First-principles data

a Si dangling bond (backed by three Si) with added CH3 near the interface of SiO2 on Si0.75Ge0.25(001) strained to Si, 0.8 Å into the Si0.75Ge0.25 from interface 2 / HISS (remark: one site in one model; the site was built around H, so may be tight; a lower structure may be missing; its depth differs with its charge; not checked against measurements) / passivation reaction energy (negative if exothermic) exchanging atoms with graphite and H2 molecules (Fermi level at mid-gap of Si0.75Ge0.25): -1.41 eV / ΔE_r of passivation by CH4 releasing 1/2 H2 (ΔE_r < 0 exothermic), E_F = midgap of Si0.75Ge0.25: 0.04 eV
Si dangling bond with three O back-bonds and added CH3 near the SiO2 interface on the polar faces of 4H-SiC, 4.6 Å from interface 1 on the amorphous SiO2 side, Si-face (0001) 4H-SiC/SiO2 interface / HISS (remark: one site in one model; the site was built around H, so may be tight; a lower structure may be missing; not checked against measurements) / passivation reaction energy (negative if exothermic) exchanging atoms with graphite and H2 molecules (Fermi level at mid-gap of 4H-SiC): -2.39 eV / CH4-based passivation reaction energy with 1/2 H2 by-product (negative if exothermic), Fermi energy at mid-gap of 4H-SiC: -0.94 eV